Computed values

compound, space group, case, functional, remark, result
Na2PbHgCl6, R3, -, LDA, -, average high-frequency dielectric constant 3.932; mean long-wavelength refractive index 1.983
α-IrV, -, "-1.5% strain along [100], no Poisson relaxation", SevenNet-l3i5 (machine-learned potential), doubtful: it relaxed to a cell whose proportions differ from the given one's by over 8%; without LO-TO splitting, highest-frequency Γ mode without LO–TO splitting 275 cm^-1
BiLaK2Te4, P2/m, -, PET-MAD-S 1.6 (machine-learned potential), -, formation energy -1.26 eV per atom
ordered In0.75Ga0.25P0.25Sb0.75, Pm, +4.5% [001]/[010] shear strain, PBEsol, without LO-TO splitting, highest-frequency Γ mode without LO–TO splitting 283 cm^-1
AlMoTi2N2, Imm2, at a pressure of 4 GPa, HISS, -, mean atomic volume 11.6 Å3/atom
Sc2Si4O11, P-1, -, TASK, -, theoretical bandgap 5.72 eV
RuTi5, Cmmm, +1% strain applied along the [100] axis, CHGNet 0.3.0 (machine-learned potential), doubtful: it relaxed to a cell whose proportions differ from the given one's by over 8%, min. optical phonon freq. at Γ (imag. as negative) -62.18 cm^-1
CuAuRb2Se2, C2/m, +2% strain applied along the [001] axis, PBEsol, -, min. optical phonon freq. at Γ (imag. as negative) 22.79 cm^-1; average high-frequency dielectric constant 4.981; mean long-wavelength refractive index 2.232
GaTeCl, P2_1/m, -, optPBE-vdW, -, theoretical min. direct gap 1.294 eV
TaVCN, P31m, -, PET-OMat-S (machine-learned potential), -, polycrystalline shear modulus in the Voigt-Reuss-Hill approximation 146.9 GPa; Hill-averaged Young's modulus 374.0 GPa; elastic constant C11 444.2 GPa; elastic constant C12 205.3 GPa; elastic constant C13 142.0 GPa; elastic constant C33 613.9 GPa
YBr2Cl, P1, on the lattice of ScBr2Cl, r2SCAN+D3(BJ), -, min. optical phonon freq. at Γ (imag. as negative) 53.00 cm^-1
Cd2K2STe2, C2/m, -, PBEsol, -, B0 19 GPa
ordered NiTe0.25S0.75, Pm, +1.5% strain applied along the [100] axis, HSE06, -, theoretical bandgap 0.00 eV
ordered Mg0.25Zn0.75S0.75Se0.25, P3m1, -, LDA, -, formation energy -0.98 eV per atom
HgGeF6, R-3, -, MGGAC, -, theoretical bandgap 3.97 eV
ordered In0.4Ga0.6As0.8Sb0.2, Cm, -, SOGGA, -, formation energy -0.17 eV per atom
CaGa2SiPN3, Cm, -, OFR2, doubtful: the cell and its end members may not have kept one structure, excess enthalpy over a mechanical mixture of I-42m CaGa2SiN4 and I-42m CaGa2SiP4 92.31 meV per atom
LuBiO3, R-3, -, HSE06, -, theoretical bandgap 3.70 eV
Bi2Te2Se, Cm, -, r2SCAN+D3(BJ), -, mean atomic volume 33.2 Å3/atom
ordered Sc0.25Al0.75N, Amm2, -0.8% strain applied along the [010] axis, SOGGA, -, mean atomic volume 11.3 Å3/atom
AuPd2Hf, I4/mmm, -, HSE06, -, theoretical bandgap 0.00 eV
PdIrSi2, Pmn2_1, -, r2SCAN, -, mean atomic volume 14.5 Å3/atom
RuTiZr, I4mm, -, PET-OMat-S (machine-learned potential), without LO-TO splitting, highest-frequency Γ mode without LO–TO splitting 286 cm^-1
ordered Mg0.5Zn0.5S0.75Te0.25, Cmmm, -, PBEsol, -, formation energy -0.84 eV per atom